{"compound": "Ni(PF3)4 adsorbate on the NiSi(111) slab with mixed Ni–Si termination and a pre-existing Ni adlayer of 7.8 atoms/nm²", "system": "slab cell with a surface area of 1.54 nm²", "method": "r²SCAN+rVV10//rev-vdW-DF2", "remark": "the same calculation in rev-vdW-DF2 missed its lab check on clean surfaces; an adsorbed state may be short-lived; it binds differently on the clean surface", "change in E_ads with respect to the pristine surface (positive = less strongly bound) [eV]": -0.41}
{"compound": "hydroxylated α-cristobalite SiO2(101) (single silanols, 4.9 OH/nm²)", "system": "band of the Si-O stretch of OH bonded to Hf and Si (mixed with the torsion of OH bonded to Si; 2 modes per cell) at the reacting site before the step Hf-O-H* + SiH(NMe2)3 → Hf-O-SiH(NMe2)2* + HNMe2 (earlier: HfCl4 binds at O-H and loses Cl as HCl, then H2O replaces the grafted group's Cl with OH, releasing HCl (three times)), 1.6 nm² per periodic cell", "method": "rev-vdW-DF2", "remark": "not checked against measurements", "surface-normal component of the infrared intensity per cell [km/mol]": 29}
{"compound": "hydroxylated m-HfO2(-111) with terminal and bridging OH coverages of 2.3 and 2.3 nm⁻²", "system": "C atom (in C9H17HfN2O3; bonded to H, 2 C and Hf; C-C 1.38 to 1.42 Å, C-Hf 2.52 Å) of the adsorbed product of the step O-Hf(C5H5)(NMe2)2* + O3 → O-Hf(NMe2)2(C5H5O3)* (earlier: HfCp(NMe2)3 binds at O-H and loses NMe2 as HNMe2), areal coverage of 0.76 per square nanometer", "method": "PBEsol ΔSCF on r²SCAN+rVV10 geometries", "remark": "not checked against measurements; the product may have lower forms", "ΔE_B(C 1s) vs. C bonded to H, 2 C and Hf in HfCp(NMe2)3(g) [eV]": 0.00}
{"compound": "Si–O bond cleavage in Si(OH)2F-OSi(OH)3 (a cluster model of SiO2) by HF2⁻ in aqueous solution", "system": "with 1 more explicit water and 1 M etchant, adduct-forming associative path", "method": "ωB97M-V/SMD//B3LYP-D4", "remark": "this method missed its lab check; with so few waters the barrier may be far off", "gas-phase electronic component of the free-energy barrier at 25 °C [kJ mol⁻¹]": 68.7, "continuum solvation contribution to the Gibbs energy of activation at 25 °C [kJ mol⁻¹]": -29.6, "ZPE contribution to ΔG‡ at 25 °C [kJ mol⁻¹]": -2.2, "thermal enthalpy contribution to ΔG‡ at 25 °C [kJ mol⁻¹]": -1.5, "entropic contribution (−TΔS‡) to the Gibbs free energy of activation at 25 °C [kJ mol⁻¹]": 2.7}